Computed values

Calculations on electrons in half-Heusler NbRuSb (F-43m, no. 216) with r2SCAN with spin–orbit coupling (remark: The undoped crystal's own electrons and holes change the coefficient by 10 μV/K or more up to 10¹⁸ per cm³ at 600 K and up to 10¹⁹ at 900 K, and the second set's often at heavier doping and lower temperature too. Those values hang on the gap, and on giving electrons and holes the same relaxation time. HSE06 gives these bands a gap of 1.00 eV) yield a Seebeck coefficient at 900 K (doping 1e+18 per cm³) of -127 μV/K, a Seebeck coefficient at 900 K (doping 1e+19 per cm³) of -280 μV/K, a Seebeck coefficient at 900 K (doping 1e+20 per cm³) of -215 μV/K and a Seebeck coefficient at 900 K (doping 1e+21 per cm³) of -105 μV/K.
Calculations on holes in MgCd2S3 (Imm2) with r2SCAN with spin–orbit coupling yield a Seebeck coefficient at 900 K (doping 1e+18 per cm³) of 768 μV/K, a Seebeck coefficient at 900 K (doping 1e+19 per cm³) of 570 μV/K, a Seebeck coefficient at 900 K (doping 1e+20 per cm³) of 373 μV/K and a Seebeck coefficient at 900 K (doping 1e+21 per cm³) of 188 μV/K.
With HSE06 with spin–orbit coupling, we obtain for holes in KMgBO3 (P213, no. 198) (remark: The holes are so heavy that they may hop rather than move in bands, which the calculation assumes) a Seebeck coefficient at 900 K (doping 1e+18 per cm³) of 836 μV/K, a Seebeck coefficient at 900 K (doping 1e+19 per cm³) of 638 μV/K, a Seebeck coefficient at 900 K (doping 1e+20 per cm³) of 439 μV/K and a Seebeck coefficient at 900 K (doping 1e+21 per cm³) of 238 μV/K.
With HSE06 with spin–orbit coupling, we obtain for holes in CuNbO3 (C2/m) (remark: The holes are so heavy that they may hop rather than move in bands, which the calculation assumes) a Seebeck coefficient at 900 K (doping 1e+18 per cm³) of 844 μV/K, a Seebeck coefficient at 900 K (doping 1e+19 per cm³) of 645 μV/K, a Seebeck coefficient at 900 K (doping 1e+20 per cm³) of 446 μV/K and a Seebeck coefficient at 900 K (doping 1e+21 per cm³) of 246 μV/K.
With r2SCAN with spin–orbit coupling, we obtain for holes in ScAlCO (R-3m, no. 166) (remark: The undoped crystal's own electrons and holes change the coefficient by 10 μV/K or more up to 10¹⁸ per cm³ at 600 K and up to 10¹⁹ at 900 K, and the second set's often at heavier doping and lower temperature too. Those values hang on the gap, and on giving electrons and holes the same relaxation time. r2SCAN usually makes a gap too narrow. HSE06 gives these bands a gap of 1.18 eV) a Seebeck coefficient at 900 K (doping 1e+18 per cm³) of 29 μV/K, a Seebeck coefficient at 900 K (doping 1e+19 per cm³) of 292 μV/K, a Seebeck coefficient at 900 K (doping 1e+20 per cm³) of 247 μV/K and a Seebeck coefficient at 900 K (doping 1e+21 per cm³) of 67 μV/K.
Calculations on electrons in orthorhombic lanthanum disulphide with r2SCAN with spin–orbit coupling (remark: The undoped crystal's own electrons and holes change the coefficient by 10 μV/K or more up to 10¹⁸ per cm³ at 900 K, and the second set's often at heavier doping and lower temperature too. Those values hang on the gap, and on giving electrons and holes the same relaxation time. r2SCAN usually makes a gap too narrow. HSE06 gives these bands a gap of 1.30 eV) yield a Seebeck coefficient at 900 K (doping 1e+18 per cm³) of -451 μV/K, a Seebeck coefficient at 900 K (doping 1e+19 per cm³) of -335 μV/K and a Seebeck coefficient at 900 K (doping 1e+20 per cm³) of -154 μV/K.
Calculations on holes in ZnTaO3 (P-1, no. 2) with HSE06 with spin–orbit coupling yield a Seebeck coefficient at 900 K (doping 1e+18 per cm³) of 738 μV/K, a Seebeck coefficient at 900 K (doping 1e+19 per cm³) of 540 μV/K, a Seebeck coefficient at 900 K (doping 1e+20 per cm³) of 343 μV/K and a Seebeck coefficient at 900 K (doping 1e+21 per cm³) of 157 μV/K.
With r2SCAN with spin–orbit coupling, we obtain for holes in C7H7MgNO6 (C2/c) (remark: The holes are so heavy that they may hop rather than move in bands, which the calculation assumes) a Seebeck coefficient at 900 K (doping 1e+18 per cm³) of 827 μV/K, a Seebeck coefficient at 900 K (doping 1e+19 per cm³) of 629 μV/K, a Seebeck coefficient at 900 K (doping 1e+20 per cm³) of 430 μV/K and a Seebeck coefficient at 900 K (doping 1e+21 per cm³) of 232 μV/K.
Calculations on holes in SrBe3O4 (P-62c, no. 190) with r2SCAN with spin–orbit coupling yield a Seebeck coefficient at 900 K (doping 1e+18 per cm³) of 821 μV/K, a Seebeck coefficient at 900 K (doping 1e+19 per cm³) of 623 μV/K, a Seebeck coefficient at 900 K (doping 1e+20 per cm³) of 426 μV/K and a Seebeck coefficient at 900 K (doping 1e+21 per cm³) of 234 μV/K.
With r2SCAN with spin–orbit coupling, we obtain for holes in K5CuSb2 (R-3m, no. 166) (remark: The undoped crystal's own electrons and holes change the coefficient by 10 μV/K or more up to 10¹⁸ per cm³ at 900 K, and the second set's often at heavier doping and lower temperature too. Those values hang on the gap, and on giving electrons and holes the same relaxation time. r2SCAN usually makes a gap too narrow. HSE06 gives these bands a gap of 1.34 eV) a Seebeck coefficient at 900 K (doping 1e+18 per cm³) of 704 μV/K, a Seebeck coefficient at 900 K (doping 1e+19 per cm³) of 552 μV/K, a Seebeck coefficient at 900 K (doping 1e+20 per cm³) of 356 μV/K and a Seebeck coefficient at 900 K (doping 1e+21 per cm³) of 172 μV/K.
Calculations on holes in SrCaGe (Pnma, no. 62) with r2SCAN with spin–orbit coupling (remark: The undoped crystal's own electrons and holes change the coefficient by 10 μV/K or more up to 10¹⁸ per cm³ at 600 K and up to 10¹⁹ at 900 K, and the second set's often at heavier doping and lower temperature too. Those values, of which some even have their sign reversed, hang on the gap, and on giving electrons and holes the same relaxation time. r2SCAN usually makes a gap too narrow. HSE06 gives these bands a gap of 0.86 eV) yield a Seebeck coefficient at 900 K (doping 1e+18 per cm³) of -129 μV/K, a Seebeck coefficient at 900 K (doping 1e+19 per cm³) of 442 μV/K, a Seebeck coefficient at 900 K (doping 1e+20 per cm³) of 325 μV/K and a Seebeck coefficient at 900 K (doping 1e+21 per cm³) of 145 μV/K.
Calculations on electrons in Li7Sn2 (Cmmm, no. 65) with r2SCAN with spin–orbit coupling (remark: The undoped crystal's own electrons and holes change the coefficient by 10 μV/K or more up to 10²¹ per cm³ at 300 K, up to 10²¹ at 600 K and up to 10²¹ at 900 K, and the second set's often at heavier doping and lower temperature too. Those values hang on the overlap, and on giving electrons and holes the same relaxation time. r2SCAN can close a real gap. HSE06 gives these bands no gap) yield a Seebeck coefficient at 900 K (doping 1e+18 per cm³) of -9 μV/K, a Seebeck coefficient at 900 K (doping 1e+19 per cm³) of -9 μV/K, a Seebeck coefficient at 900 K (doping 1e+20 per cm³) of -9 μV/K and a Seebeck coefficient at 900 K (doping 1e+21 per cm³) of -7 μV/K.
Calculations on holes in dicesium carbonate (Pnma, no. 62) with r2SCAN with spin–orbit coupling (remark: The holes are so heavy that they may hop rather than move in bands, which the calculation assumes) yield a Seebeck coefficient at 900 K (doping 1e+18 per cm³) of 814 μV/K, a Seebeck coefficient at 900 K (doping 1e+19 per cm³) of 616 μV/K, a Seebeck coefficient at 900 K (doping 1e+20 per cm³) of 417 μV/K and a Seebeck coefficient at 900 K (doping 1e+21 per cm³) of 214 μV/K.
Calculations on electrons in CaSi2B2O8 (P-1) with r2SCAN with spin–orbit coupling yield a Seebeck coefficient at 900 K (doping 1e+18 per cm³) of -671 μV/K, a Seebeck coefficient at 900 K (doping 1e+19 per cm³) of -473 μV/K, a Seebeck coefficient at 900 K (doping 1e+20 per cm³) of -281 μV/K and a Seebeck coefficient at 900 K (doping 1e+21 per cm³) of -115 μV/K.
With HSE06 with spin–orbit coupling, we obtain for holes in BaLaAuTeSe2 (Cmcm, no. 63) a Seebeck coefficient at 900 K (doping 1e+18 per cm³) of 618 μV/K, a Seebeck coefficient at 900 K (doping 1e+19 per cm³) of 420 μV/K, a Seebeck coefficient at 900 K (doping 1e+20 per cm³) of 229 μV/K and a Seebeck coefficient at 900 K (doping 1e+21 per cm³) of 80 μV/K.
Calculations on holes in lanthanum(III) hydride (Fm-3m, no. 225) with r2SCAN with spin–orbit coupling (remark: The undoped crystal's own electrons and holes change the coefficient by 10 μV/K or more up to 10¹⁸ per cm³ at 300 K, up to 10¹⁹ at 600 K and up to 10²⁰ at 900 K, and the second set's often at heavier doping and lower temperature too. Those values hang on the gap, and on giving electrons and holes the same relaxation time. r2SCAN usually makes a gap too narrow. HSE06 gives these bands a gap of 0.21 eV) yield a Seebeck coefficient at 900 K (doping 1e+18 per cm³) of 8 μV/K, a Seebeck coefficient at 900 K (doping 1e+19 per cm³) of 29 μV/K and a Seebeck coefficient at 900 K (doping 1e+20 per cm³) of 87 μV/K.
With r2SCAN with spin–orbit coupling, we obtain for holes in Cs2ZrCl6 (Fm-3m) a Seebeck coefficient at 900 K (doping 1e+18 per cm³) of 841 μV/K, a Seebeck coefficient at 900 K (doping 1e+19 per cm³) of 642 μV/K, a Seebeck coefficient at 900 K (doping 1e+20 per cm³) of 444 μV/K and a Seebeck coefficient at 900 K (doping 1e+21 per cm³) of 247 μV/K.
With HSE06 with spin–orbit coupling, we obtain for electrons in In2O(AsO4) (P-1, no. 2) a Seebeck coefficient at 900 K (doping 1e+18 per cm³) of -623 μV/K, a Seebeck coefficient at 900 K (doping 1e+19 per cm³) of -425 μV/K, a Seebeck coefficient at 900 K (doping 1e+20 per cm³) of -232 μV/K and a Seebeck coefficient at 900 K (doping 1e+21 per cm³) of -73 μV/K.
With r2SCAN with spin–orbit coupling, we obtain for holes in BaLaGaS4 (P21/m, no. 11) a Seebeck coefficient at 900 K (doping 1e+18 per cm³) of 666 μV/K, a Seebeck coefficient at 900 K (doping 1e+19 per cm³) of 467 μV/K, a Seebeck coefficient at 900 K (doping 1e+20 per cm³) of 271 μV/K and a Seebeck coefficient at 900 K (doping 1e+21 per cm³) of 91 μV/K.
Calculations on holes in AgPS3 (C2/m) with r2SCAN with spin–orbit coupling yield a Seebeck coefficient at 900 K (doping 1e+18 per cm³) of 788 μV/K, a Seebeck coefficient at 900 K (doping 1e+19 per cm³) of 592 μV/K, a Seebeck coefficient at 900 K (doping 1e+20 per cm³) of 393 μV/K and a Seebeck coefficient at 900 K (doping 1e+21 per cm³) of 195 μV/K.
Calculations on holes in CsCl-type HfRu with r2SCAN with spin–orbit coupling (remark: The undoped crystal's own electrons and holes change the coefficient by 10 μV/K or more up to 10²¹ per cm³ at 300 K, up to 10²¹ at 600 K and up to 10²¹ at 900 K, and the second set's often at heavier doping and lower temperature too. Those values hang on the overlap, and on giving electrons and holes the same relaxation time) yield a Seebeck coefficient at 900 K (doping 1e+18 per cm³) of 10 μV/K, a Seebeck coefficient at 900 K (doping 1e+19 per cm³) of 10 μV/K, a Seebeck coefficient at 900 K (doping 1e+20 per cm³) of 11 μV/K and a Seebeck coefficient at 900 K (doping 1e+21 per cm³) of 14 μV/K.
With HSE06 with spin–orbit coupling, we obtain for holes in SrCuSF (P4/nmm, no. 129) a Seebeck coefficient at 900 K (doping 1e+18 per cm³) of 743 μV/K, a Seebeck coefficient at 900 K (doping 1e+19 per cm³) of 544 μV/K, a Seebeck coefficient at 900 K (doping 1e+20 per cm³) of 346 μV/K and a Seebeck coefficient at 900 K (doping 1e+21 per cm³) of 149 μV/K.
Calculations on holes in trilithium heptaphosphide (P212121, no. 19) with r2SCAN with spin–orbit coupling yield a Seebeck coefficient at 900 K (doping 1e+18 per cm³) of 703 μV/K, a Seebeck coefficient at 900 K (doping 1e+19 per cm³) of 505 μV/K, a Seebeck coefficient at 900 K (doping 1e+20 per cm³) of 307 μV/K and a Seebeck coefficient at 900 K (doping 1e+21 per cm³) of 118 μV/K.
With r2SCAN with spin–orbit coupling, we obtain for holes in Hg2SO4 (P2/c) a Seebeck coefficient at 900 K (doping 1e+18 per cm³) of 586 μV/K, a Seebeck coefficient at 900 K (doping 1e+19 per cm³) of 389 μV/K, a Seebeck coefficient at 900 K (doping 1e+20 per cm³) of 202 μV/K and a Seebeck coefficient at 900 K (doping 1e+21 per cm³) of 71 μV/K.